Simulation summary

We ran DFT (r2SCAN) on YIr₄In (#216) and found that its V/N is 17 A^3/atom.